Simulation summary

Compound  Space group  Method  Magnetization M [μB/atom]
intermetallic CaCuPb3  Pm-3m, cubic  r²SCAN  0.0